{"formula": "In diffusion along the Ir(111)/O-terminated α-quartz SiO2(0001) coincidence interface", "case": "13:4 coincidence cell, rotation angle 13.9°, SiO2 strained by -0.4% and -0.4%", "xc": "DFT-PBEsol", "remark": "the same calculation in r2SCAN missed its lab check; an idealized interface; metastable, as the host can rebuild around the defect", "segregation energy referenced to the solute's lowest-energy site in bulk Ir (negative values favor segregation) [eV]": -2.07}
{"formula": "P diffusion along the Σ3 (111)[1-10] symmetric tilt grain boundary in fcc Ir", "xc": "DFT-r2SCAN", "remark": "this method missed its lab check", "segregation energy referenced to the solute's lowest-energy site in bulk Ir (negative values favor segregation) [eV]": -0.18}